Crystal & Symmetry & Method & Calculated VBM–CBM gap [eV] \\
\hline
tetragonal MgY2O4 & I4/mmm, #139 & GGA-PBEsol & 3.05 \\